Calculated properties

WMo2ReS8 in No. 44, +2.4% isotropic strain within the (010) plane by PBE+D3(BJ) -> lattice parameter a 3.216 angstrom, unit cell dimension b 23.87 angstrom, unit-cell edge length c 5.576 angstrom, theoretical density 6.352 g/cm^3, mean nearest-neighbour distance 2.405 angstrom, minimum first-shell distance around Mo 2.414 angstrom
HfV in No. 187 by PBEsol -> lattice parameter a 3.022 angstrom, unit-cell edge length c 4.479 angstrom, theoretical density 10.75 g/cm^3, mean nearest-neighbour distance 2.839 angstrom
GeO2 in No. 9, -1.5% isotropic strain within the (001) plane by HSE06@PBE -> theoretical min. direct gap 5.241 eV [experiment: unstrained GeO2 (rutile, P42/mnm): band gap = 4.6 eV]
ordered Pd2Ge0.75Si0.25 in No. 25 by LDA -> mean atomic volume 14.1 A^3/atom
Mg2CdZn5O8 in No. 8, +1% isotropic strain within the (001) plane by LDA -> mean atomic volume 12.0 A^3/atom
Y2MgZrO6 in P21/c, on the lattice of Y2CdZrO6 by PBE -> orientationally averaged effective hole mass (harmonic average) 1.364 m₀
trigonal Te in No. 152, +3.6% isotropic strain within the (0001) plane by PBE+D3(BJ) (remark: doubtful: the gap is so narrow that the bands may be crossed or inverted) -> theoretical energy band gap 0.13 eV [experiment: unstrained Te (P3121): band gap = 0.33 eV (0 K)]
BaPbTi2O6 in No. 38, uniaxial strain ∥ [001]: +1.6%, transverse dimensions constant by MACE-MPA-0 (machine-learned potential) -> energy relative to the unstrained structure 1.405 meV per atom, longitudinal stress in uniaxial tension (+) or compression (−) 2.036 GPa
rock-salt ScN in Fm-3m, -3% biaxial strain in the (001) plane, other dimensions held by PET-OMat-S (machine-learned potential) -> minimum optical phonon frequency ω_min at the Γ point (imaginary modes negative) 250.8 cm^-1
Nb2TaCN2 in No. 156 by RPBE (remark: doubtful: it includes the strain energy of another functional's geometry) -> formation energy per atom -0.75 eV/atom
P, sheet, +1.6% uniaxial strain along a shortest lattice vector by PBEsol -> minimum optical phonon frequency ω_min at the Γ point (imaginary modes negative) 103.8 cm^-1
Na2Zn2CSe in No. 99, ε_[110] = +3%, uniaxial by HSE06@PBE -> theoretical min. direct gap 1.225 eV
CdHgS2 in R3m by r2SCAN+D4 (remark: without LO-TO splitting) -> highest Γ-point phonon frequency 295 cm^-1
Pb2CoZnS4 in No. 123 by WC -> density of states within about 0.2 eV of the Fermi energy 0.578 states/eV per atom, electron spin polarization in an energy window around EF -76.89 %, largest single-site spin moment (m_max) 1.491 Bohr magnetons
Zr2CS2 in No. 139, fixed Ti2CS2 cell by HSE06 -> theoretical energy band gap 0.00 eV
W2N in No. 141 by PBEsol -> mean atomic volume 11.9 A^3/atom